{"formula": "B1 RbI", "xc": "DFT-PBE", "hole eff. mass (directional harmonic avg.) [m_0]": 1.097}
{"formula": "Mg2TiO4", "sg": "No. 227", "case": "in the Mg2SiO4 lattice", "xc": "mBJ", "hole eff. mass (directional harmonic avg.) [m_0]": 2.250}
{"formula": "BeZnSe2", "sg": "No. 160", "case": "biaxially strained by +1% in the (0001) plane", "xc": "DFT-r2SCAN", "hole eff. mass (directional harmonic avg.) [m_0]": 0.369, "strain energy [meV per atom]": 1.724, "mean in-plane normal stress in the tension-positive convention [GPa]": 1.479}
{"formula": "half-Heusler HfPtGe", "sg": "F-43m", "case": "+2.4% uniaxial strain along [001]", "xc": "DFT-PBEsol", "hole eff. mass (directional harmonic avg.) [m_0]": 0.301, "Hill shear modulus [GPa]": 64.76, "aggregate Young's modulus Y (VRH) [GPa]": 171.1, "strain energy [meV per atom]": 3.976, "uniaxial tensile stress (negative in compression) [GPa]": 2.948, "isotropic Poisson ratio (VRH)": 0.321}
{"formula": "wurtzite BP", "sg": "No. 186", "case": "at a pressure of 8 GPa", "xc": "WC", "hole eff. mass (directional harmonic avg.) [m_0]": 0.370}
{"formula": "cubic BAs", "sg": "No. 216", "xc": "PBE+D2", "hole eff. mass (directional harmonic avg.) [m_0]": 0.234}
{"formula": "sphalerite-type CdTe", "case": "under uniaxial strain of -3% in the [111] direction", "lab value": "unstrained CdTe (F-43m): hole mass 0.63 m_e", "xc": "revPBE+D3(BJ)", "hole eff. mass (directional harmonic avg.) [m_0]": 0.197}
{"formula": "tetragonal BaO2", "xc": "PBE+D3(BJ)", "hole eff. mass (directional harmonic avg.) [m_0]": 2.893}